First-principles data

At the optB88-vdW//rev-vdW-DF2 level, cleavage of iodine from surface-bound SiH2I2, with SiH2I and I both staying adsorbed, on C54-TiSi2(111) terminated by silicon (remark: the same calculation in rev-vdW-DF2 missed its lab check; it probably has a faster way to split) shows an apparent activation barrier, referenced to the gas-phase reactant of -0.17 eV.
At the hybrid DFT (HSE06) level, vanadium on W's site beside a vacancy of Se in free-standing monolayer 2H-WSe2 shows a thermodynamically stable charge state with the Fermi level at mid-gap of -1 e, a highest accessible stable charge state q of 0.00 e and a most negative thermodynamically stable charge of -1 e.
At the PBE0-D3(BJ)/SMD//B3LYP-D4 level, the aqueous cleavage of the Si-O bond of Si(OH)3-OZr(OH)3 (a cluster model of a silicate of Zr) by F⁻ (3 further explicit waters, etchant at 1 mol/L, associative path) (remark: this method missed its lab check; the change with temperature is unreliable; the metal has fewer neighbors than in many solids, so may react far more easily than its film; the metal may hold too few waters; forms with a further bridge, which can be much lower, were left out) shows a log10 of the Eyring rate constant per bond (s⁻¹) at 80 °C and 1 M etchant of 1.3.
According to r2SCAN+rVV10//rev-vdW-DF2, CH3NCH2 adsorbed on Cu(111) (remark: the same calculation in rev-vdW-DF2 missed its lab check on binding energies) has a harmonic-oscillator adsorption free energy at 10 Pa, 200 °C of 0.25 eV, a harmonic-oscillator adsorption free energy at 10 Pa, 300 °C of 0.49 eV and a harmonic-oscillator adsorption free energy at 10 Pa, 400 °C of 0.73 eV.
At the LAK + Boltzmann transport with a constant relaxation time level, CsCl-type LiPb (geometry optimized at the r²SCAN level) (remark: the same calculation in r2SCAN missed its lab check on Hall coefficients for a constant mean free path; the lattice has imaginary phonons at 295 K in one or more functionals) shows a low-field ordinary Hall constant at 295 K (positive if hole-like) of -0.089 ×10⁻¹⁰ m³/C.
According to RPBE, solute Mn at the Mo(110)/bcc-Ta(110) CSL heterointerface (one impurity atom per 0.63 nm², near-coincidence match of 9:8 surface cells, in-plane rotation 19.5°, misfit accommodated by straining the tantalum 1.1% and 1.1%) (remark: not checked against measurements; an idealized interface, with no sites tried inside the Ta; an atom of the conductor has entered the other material) has a segregation energy at the preferred site with respect to the substitutional position in bulk Mo (negative = exothermic) of -0.57 eV.
At the B2GP-PLYP-D3(BJ)//ωB97X-D3(BJ) level, gaseous GeCl2(OtBu) (name: (tert-butoxo)dichlorogermanium) (remark: not checked against measurements) shows a vertical IP of 8.77 eV, an electron affinity (vertical) of 2.34 eV, an EA_ad of 3.38 eV and an E(neutral) − E(anion) at the anion's equilibrium geometry of 4.23 eV.
According to DFT (r2SCAN), tetragonal P42/nmc Hf0.5Zr0.5O2 with Si substituting 6.25% of the cations (+1% biaxial strain relative to the polar phase's (001) plane, lowest-energy orientation for this phase, one Hf15Zr15Si2O64 SQS cell) (remark: the same calculation in r2SCAN+rVV10 missed its lab check; the tetragonal cell is distorted, and is tetragonal only on average; linear only in small fields) has a direction-averaged clamped-strain static permittivity of 27.0, an out-of-plane static dielectric constant (constant strain, c axis in plane) of 31.5, a minimum principal value of the static relative permittivity tensor at fixed strain of 19.2, an ε_2^S (static, ε_1^S ≤ ε_2^S ≤ ε_3^S, principal values) of 28.2 and a highest principal component of the static clamped-strain permittivity of 33.6.
At the HSE06 on r2SCAN geometries level, an O atom (bonded to 1 In, 1 Ga and 2 Zn at 1.93 to 2.11 Å) in amorphous InGaZnO4 (cooled at 270 K/ps) (defect-free, quenched sample 1) (remark: such values missed their lab check; a learned potential made the glass) shows a ¹⁷O quadrupolar coupling constant C_Q of -1.89 MHz.
According to RPBE//r2SCAN+rVV10, a full inhibitor layer of 2,2,6,6-tetramethyl-3,5-heptanedione (enol) (bound by Hthd → C11H19O2* + ½ H2) on clean W(110) surface (1.48 nm² slab cell, inhibitor loading 1.3 molecules/nm²) (remark: r2SCAN+rVV10 missed its lab check on layers' densities and losses; this form may be reached only by further steps) has a layer-averaged reaction energy per molecule of -0.35 eV and a re-adsorption reaction energy of the least strongly bound molecule of -0.21 eV.
At the ωB97X-D3(BJ) level, gaseous S(OH)(OEt) (name: ethoxo(hydroxo)sulfur) shows a shortest centre–ligand S–O bond distance of 1.623 angstrom, a maximum centre-to-ligand S–O distance of 1.643 angstrom and an oxygen–sulfur–oxygen angle of 103 degrees.
According to DFT (r2SCAN), an O atom (bonded to 1 In and 2 Ga; 2.76 Å from the defect) at an O vacancy holding one H (charge +1; as H on metal; the missing O was bonded to 1 In and 2 Ga; nearest metals Ga at 1.7 Å, In at 2.0 Å, Ga at 2.8 Å, Ga at 2.9 Å and Ga at 3.3 Å) in amorphous In-Ga-Zn-O (In:Ga:Zn = 2:3:1) (remark: such values missed their lab check; a learned potential made the glass) has a ¹⁷O quadrupolar coupling constant C_Q of 4.77 MHz and an EFG asymmetry parameter η of 0.63.
At the r2SCAN molecular dynamics level, one impact of a neutral 5 eV H atom on bare Ru(0001) (incident along the normal, aimed at a point 0.1 Å from the highest Ru atom, on a line that passes 0.10 Å from Ru at the top and 1.48 Å from Ru 2.0 Å below the top, slab at 0 K) (remark: the error in the total energy is over a tenth of the energy lost; one trajectory, not a mean; leaves out the loss to the electrons, which may be larger) shows a residual kinetic energy of the retained atoms when the run ends at 74 fs of 0.09 eV, an increase in potential energy at the end of the 74 fs run of 0.09 eV and an energy dissipated by the damping representing the surrounding solid by the end of the 74 fs run of 0.00 eV.
At the rev-vdW-DF2 level, the reaction Rh(C2H4)2(acac)(g) → Rh(s) + CH2CO(g) + 2 C2H4(g) + C2H2(g) + CO(g) + 3/2 H2(g) (acac: acetylacetonate) (remark: this method missed its lab check, putting depositions too far uphill) shows an electronic contribution to the reaction energy of 5.74 eV, a Gibbs free energy change at 200 °C for gaseous reactants and products each at 1 bar of 1.05 eV, a Gibbs free energy change at 300 °C for gaseous reactants and products each at 1 bar of 0.22 eV and a Gibbs free energy change at 400 °C for gaseous reactants and products each at 1 bar of -0.61 eV.
At the HISS level, an O vacancy near the interface of HfSiO4 on Si(001) (5.7 Å into the amorphous HfSiO4 from interface 2, the lower (001) face of Si against HfSiO4, at a site bonded to 2 Si, Fermi level at the VBM of Si, against O2 molecules) (remark: one site in one model; not checked against measurements) shows a defect formation energy in charge state +1 of 5.94 eV and a defect formation energy in charge state 0 of 5.23 eV.
According to r2SCAN molecular dynamics, the recoil ejection of SiH from the surface of H-Si(110) with one Si-H bond on each topmost Si atom (kick 25° from the outward normal at a random open azimuth to the group SiH as a whole, which has 3 Si-Si bonds to the surface and whose Si lies 1.22 Å below the highest atom, 1.25 nm² cell at 0 K, one trajectory after a recoil of 11.61 eV) has a largest force drawing SiH back toward the surface of 3.56 eV/Å, an outward normal displacement Δz of SiH at the force maximum of 1.38 angstrom, a θ of ejected SiH (from the normal, on clearing the surface) of 49 degrees, a parallel kinetic energy E_∥ of SiH on clearing the surface of 1.13 eV, a kinetic energy of SiH in its center-of-mass frame as it clears the surface of 0.17 eV and a lattice kinetic energy as the departing SiH clears the slab of 1.80 eV.
At the hybrid DFT (HSE06) level, O_C in cubic diamond (carbon) shows a nearest-neighbour O–C distance, charge state -1 of 1.38 angstrom, a displacement of O from the lattice site in charge state -1 of 0.42 angstrom, a nearest-neighbour O–C distance, charge state -2 of 1.35 angstrom and a displacement of O from the lattice site in charge state -2 of 0.46 angstrom.
According to r2SCAN + transition-state theory, V_O defect in amorphous In-Ga oxide, In/Ga = 1/5 (remark: a learned potential made the glass; not checked against measurements) has a standard deviation over samples of the activation energy of the defect's diffusivity at charge +2, 100 to 400 °C of 0.24 eV.
According to r2SCAN+rVV10, one Mo adatom on free-standing monolayer h-BN with a tetravacancy (one N and its three neighbours removed) with O substituted at all 6 rim sites (remark: not checked against measurements; the top is a crossing of two electronic states; assumes that the spin changes freely) has a through-plane migration barrier across the sheet from the landing site of 1.12 eV.
At the transition-state theory on HSE06-D3(BJ)//r2SCAN+rVV10 level, the reaction Mo(cht)(CO)3 → Mo(cht)(CO)2* + CO (Mo(cht)(CO)3 = tricarbonyl(cycloheptatriene)molybdenum) at a full inhibitor layer of ethanol (bound by EtOH + OH* → C2H5O* + H2O; 5.4 per nm²) on amorphous Al2O3 with 7.2×10¹⁴ OH/cm² (1.11 nm² periodic slab, gas held at 10 Pa) (remark: not checked against measurements; from a constrained structure, not a true saddle; one patch of a glass that a learned potential made; the slab has a lower form; with estimated vibrations) shows a log10[k(250 °C)/s⁻¹] for the adsorbed precursor state reacting of -39.8.
According to ωB97M-V//ωB97X-D3(BJ), the gas-phase unimolecular decomposition of the In(NH2)2 cation to the In(NH2) cation and neutral NH2 (remark: not checked against measurements) has a D(0 K) of 2.48 eV.
At the DFT (r2SCAN) level, Nb_Au at the (111) intrinsic stacking fault in cubic gold (No. 225) shows a Q_Bader(Nb), site nearest the fault plane of 1.58 e, a d_min(Nb–X) at the site nearest the fault plane, X = any neighboring atom of 2.88 angstrom, a Q_Bader(Nb), far from the fault of 1.57 e, a distance between Nb and its closest neighboring atom, far from the fault of 2.88 angstrom and a relaxation volume Ω_rel in the bulk-like region distant from the fault of 0.3 Å^3.
At the r2SCAN+rVV10 level, Ni(110) + 5.9 H/nm² (adsorbed on the bare surface) (cell area 0.68 nm²) (remark: from a provisional projection; its electronic state is in doubt) shows an ICOHP(H-Ni), mean for added H bonded to 3 Ni of -1.56 eV and an ICOBI_avg (H–Ni) for added H with 3 H–Ni bonds of 0.21.
At the transition-state theory on HSE06-D3(BJ)//r2SCAN+rVV10 level, the reaction Mo(CO)6 → Mo(CO)5* + CO at a full inhibitor layer of trimethoxy(phenyl)silane (bound by SiPh(OMe)3 + H* → SiC8H11O2* + CH4O; 2.1 per nm²) on amorphous SiO2 with 4.1×10¹⁴ OH/cm² (1.45 nm² periodic slab, gas held at 10 Pa) (remark: not checked against measurements; from a constrained structure, not a true saddle; one patch of a glass that a learned potential made; the slab has a lower form; with estimated vibrations) shows a log10 of the site-normalised net rate (s⁻¹) at 150 °C, parallel reactions not considered of -17.8, a log10 of the site-normalised net rate (s⁻¹) at 250 °C, parallel reactions not considered of -14.5 and a log10 of the site-normalised net rate (s⁻¹) at 350 °C, parallel reactions not considered of -12.2.
At the r2SCAN+rVV10 level, a loss peak (mostly the O-H stretch of OH bonded to Hf) in the infrared difference spectrum (after less before, reacting groups only, field normal to the surface, 20 cm-1 line width) of the step O-H* + SiMe2(NMe2)2 → O-SiMe2(NMe2)* + HNMe2 on hydroxylated m-HfO2(-111) with 2.3 terminal and 2.3 bridging OH groups per nm² (simulation cell of 1.3 nm²) (remark: such values missed their lab check in r2SCAN+rVV10; the product may have lower forms) shows a vibrational frequency in the harmonic approximation of 3809 cm⁻¹.
According to scalar-relativistic r2SCAN, the isolated neutral As–Ag diatomic system (positive sign corresponds to δ+ on Ag, lowest electronic state obtained) (remark: the basis may hold a barely bound electron too tightly) has a μ at 0.35 Å separation of -0.69 D.
According to PBEsol ΔSCF on r2SCAN+rVV10 geometries, a Sn atom (bonded to 4 Br) of gaseous tin tetrabromide (SnBr4) (molecule in vacuo) has a core-level Sn 3d5/2 binding-energy shift (relative to Sn bonded to 4 C in gaseous SnMe4) of 3.07 eV.
At the rev-vdW-DF2 level, the surface reaction Mo(PF2)(PF3)3_ads → Mo(PF3)3_ads + PF2_ads over Mo(110) (remark: this method missed its lab check) shows an activation energy (E_a) relative to the adsorbed reactant state of 0.68 eV.
According to ωB97M-V//ωB97X-D3(BJ), gaseous MoCl4(OMe)⁺ (cation of: tetrachloro(methoxo)molybdenum) has a ground-state multiplicity of 1.
At the r2SCAN with semicore states level, an O atom (bonded to 3 In and 1 Ga at 1.93 to 2.35 Å) in amorphous In-Ga-Zn-O (In:Ga:Zn = 2:2:1) (quenched, defect-free, sample ID 8) (remark: such values missed their lab check; a learned potential made the glass) shows a ¹⁷O quadrupolar coupling constant C_Q of 2.76 MHz.
At the PBEsol (partly with r2SCAN force constants) + T-matrix and Boltzmann transport level, Cu_i in cubic indium phosphide (No. 216) (q = +1, no scattering by free electrons or holes) (remark: the same calculation in r2SCAN missed its lab check on dopants that give free carriers; the defect's scattering is probably a little low; rough, as an atom is too loosely held to be harmonic) shows a κ_L at 300 K with 1 × 10¹⁷ defects/cm³ of 51.0 W/m-K, a 300 K lattice thermal conductivity at a defect density of 1E18 cm-3 of 49.6 W/m-K, a κ_L at 300 K with 1 × 10¹⁹ defects/cm³ of 40.7 W/m-K, a κ_latt(300 K) at a defect concentration of 1×10²⁰ cm⁻³ of 21.2 W/m-K and a lattice part of the thermal conductivity at 300 K with 1 × 10²¹ defects per cm³ of 9.21 W/m-K.
At the r2SCAN+rVV10 on rescaled rev-vdW-DF2 geometries level, Mg in place of one Ir atom 4.6 Å below the stepped Ir(211) surface (remark: the same calculation in rev-vdW-DF2 missed its lab check on pure metals) shows a substitution energy of Mg for Ir relative to bulk Mg and bulk Ir of -0.62 eV.